Task: estimate the r2SCAN+SOC result for PbCd2SeTe2 (#8) (remark: doubtful: it includes the strain energy of another functional's geometry).
Answer: ΔHf -0.48 eV/atom

Task: estimate the HSE06 hybrid DFT result for Co3NiPt4Se16 (#1) (remark: doubtful: it includes the strain energy of another functional's geometry).
Answer: ΔHf -0.39 eV/atom

Q: What does PET-MAD-S 1.6+D3(BJ) (machine-learned potential) give for SnGeSSe3 (Cm)?
A: The ΔHf is -0.33 eV/atom.

Q: What does DFT-LDA give for Ca2Y4AlGaO2 (#139)?
A: The ΔHf is -1.68 eV/atom.